Simulation summary

When Heusler TiCo2Mn in Fm-3m is calculated with LDA, the DOS near EF (about ±0.2 eV) is 0.553 states/eV per atom, the ⟨vF⟩ is 2.554 10⁵ m/s, the spin polarisation of the electronic states near the Fermi level is 39.18 % and the maximum spin magnetic moment on a single atom is 2.902 Bohr magnetons.
When monoclinic NiPtIr2Fe4 in C2/m, no. 12 is calculated with PBEsol, the DOS near EF (about ±0.2 eV) is 1.068 states/eV per atom, the spin polarisation of the electronic states near the Fermi level is 4.89 % and the maximum spin magnetic moment on a single atom is 2.592 Bohr magnetons.
We ran PBEsol on tetragonal Au2Mn in I4/mmm, no. 139 and found that its DOS near EF (about ±0.2 eV) is 0.314 states/eV per atom, its ⟨vF⟩ is 8.092 10⁵ m/s, its spin polarisation of the electronic states near the Fermi level is -0.45 % and its maximum spin magnetic moment on a single atom is 3.698 Bohr magnetons. Measurements on Au2Mn (I4/mmm) find an ordered moment of 3.04 μB (tetragonal, for Mn, 290 K).
When orthorhombic NbZrHfN3 in Imm2, no. 44 (using the HfTiNbN3 cell parameters) is calculated with vdW-DF-C09, the DOS near EF (about ±0.2 eV) is 0.304 states/eV per atom.
We ran PBE+D3(BJ) on hexagonal VMoS4 in P-6m2, no. 187 (under biaxial strain of -1.6% in the (0001) plane) and found that its DOS near EF (about ±0.2 eV) is 0.338 states/eV per atom, its spin polarisation of the electronic states near the Fermi level is -25.53 %, its maximum spin magnetic moment on a single atom is 0.539 Bohr magnetons, its elastic strain energy is 7.099 meV atom⁻¹ and its mean in-plane normal stress in the tension-positive convention is -4.237 GPa.
When tetragonal Pt2ThGe2 in P4/nmm, no. 129 is calculated with LDA, the DOS near EF (about ±0.2 eV) is 0.411 states/eV per atom.
We ran PBEsol on monoclinic Cd4SnSeTe4 in Cm, no. 8 (using the SnGe4SeTe4 cell parameters) and found that its DOS near EF (about ±0.2 eV) is 0.170 states/eV per atom.
We ran PBE on cubic Co4MoTi in F-43m, no. 216 and found that its DOS near EF (about ±0.2 eV) is 1.775 states/eV per atom, its spin polarisation of the electronic states near the Fermi level is -5.42 % and its maximum spin magnetic moment on a single atom is 0.298 Bohr magnetons.
When tetragonal Ti2PN in P4/mmm, no. 123 is calculated with PBE, the DOS near EF (about ±0.2 eV) is 0.582 states/eV per atom and the ⟨vF⟩ is 5.124 10⁵ m/s.
When cubic Pd2Ca in Fd-3m, no. 227 (using the CaAl2 cell parameters) is calculated with SCAN, the DOS near EF (about ±0.2 eV) is 0.534 states/eV per atom.
When hexagonal silicon(IV) sulfide in P63/mmc, no. 194 is calculated with PBE+D3(BJ), the DOS near EF (about ±0.2 eV) is 0.136 states/eV per atom and the energy per atom referenced to the Ibam structure is 479.9 meV atom⁻¹.
We ran r²SCAN on hexagonal rhenium in P63/mmc, no. 194 ([0001] axis strained by +3%, remaining dimensions unchanged) and found that its DOS near EF (about ±0.2 eV) is 0.675 states/eV per atom, its ⟨vF⟩ is 5.800 10⁵ m/s, its elastic strain energy is 27.79 meV atom⁻¹ and its uniaxial stress (tension positive) is 19.45 GPa.